Computed values

film of Ag (111) on ZrO₂ (100) (polar orthorhombic hafnia structure) by r2SCAN+rVV10 -> spacing 2.19 Å
film of Al (001) on MoO₂ (100) (tugarinovite type) by r2SCAN+rVV10 -> spacing 1.37 Å
film of Ag (001) on HfO₂ (111) (baddeleyite structure) by r2SCAN+rVV10 -> spacing 2.04 Å
film of Sn (100) on AlF₃ (101̄0) (rhombohedral trifluoride type) by r2SCAN+rVV10 -> spacing 2.92 Å
film of CuZn (110) on YOF (0001) (rhombohedral oxyfluoride type) by r2SCAN+rVV10 -> spacing 2.54 Å
film of Ru (0001) on Mo₂C (111) (ζ-Fe2N type) by r2SCAN+rVV10 -> spacing 1.60 Å
film of Nb (110) on LiNbO₃ (112̄0) (lithium niobate type) by r2SCAN+rVV10 -> spacing 1.30 Å
film of Pt (111) on Hf-ended SrHfO₃ (101) (orthorhombic perovskite type) by r2SCAN+rVV10 -> spacing 2.14 Å
film of Ti (0001) on CdF₂ (110) (fluorite type) by r2SCAN+rVV10 -> spacing 1.15 Å
film of Ni (111) on Y₂SiO₅ (1̄11) (X2 oxyorthosilicate type) by r2SCAN+rVV10 -> spacing 1.75 Å
Pt(111) on Si3N4(10−10) (β-silicon nitride structure) by r2SCAN+rVV10 -> spacing 1.90 Å
film of Pt₃Sn (111) on Al₂O₃ (0001) (corundum structure) by r2SCAN+rVV10 -> spacing 2.29 Å
film of Mo (110) on MgSiN₂ (100) (β-NaFeO2 type) by r2SCAN+rVV10 -> spacing 1.90 Å
film of Ni (111) on BiOCl (001) (matlockite type) by r2SCAN+rVV10 -> spacing 2.36 Å
film of Co (0001) on Pb-ended PbTiO₃ (100) (tetragonal perovskite type) by r2SCAN+rVV10 -> spacing 2.30 Å
film of Cu (001) on HfO₂ (111) (baddeleyite structure) by r2SCAN+rVV10 -> spacing 1.62 Å
film of Ni (111) on TiSi₂ (010) (C49 structure) by r2SCAN+rVV10 -> spacing 1.74 Å
film of Cr (110) on LaAlO₃ (112̄0) (rhombohedral perovskite type) by r2SCAN+rVV10 -> spacing 1.48 Å
film of Pd (001) on LaAlO₃ (101̄0) (rhombohedral perovskite type) by r2SCAN+rVV10 -> spacing 1.63 Å
film of NiAl (110) on LiTaO₃ (101̄0) (lithium niobate type) by r2SCAN+rVV10 -> spacing 1.87 Å
film of Rh (111) on Ga₂O₃ (010) (β-gallia structure) by r2SCAN+rVV10 -> spacing 1.87 Å
Ru(0001) on BeO(11−20) (wurtzite structure) by r2SCAN+rVV10 -> spacing 2.25 Å
film of Be (0001) on La₂SiO₅ (1̄01) (X1 oxyorthosilicate type) by r2SCAN+rVV10 -> spacing 2.02 Å
CuPd(110) on Al2O3(01−12) (corundum structure) by r2SCAN+rVV10 -> spacing 2.11 Å
film of Ir (111) on IrSi (010) (MnP type) by r2SCAN+rVV10 -> spacing 1.96 Å
film of Pt (111) on Si₂N₂O (010) (sinoite type) by r2SCAN+rVV10 -> spacing 1.94 Å
film of Pd (001) on KCl (001) (rock salt type) by r2SCAN+rVV10 -> spacing 2.64 Å
film of Ga (010) on Al-ended Ti₂AlC (0001) (211 MAX type) by r2SCAN+rVV10 -> spacing 2.27 Å
film of Cd (0001) on HfO₂ (001) (tetragonal zirconia structure) by r2SCAN+rVV10 -> spacing 2.68 Å
Pd(111) on PdSi(011) (MnP structure) by r2SCAN+rVV10 -> spacing 1.66 Å
film of In (101) on BaF₂ (111) (fluorite type) by r2SCAN+rVV10 -> spacing 2.77 Å
film of Au (111) on YPO₄ (100) (zircon type) by r2SCAN+rVV10 -> spacing 2.28 Å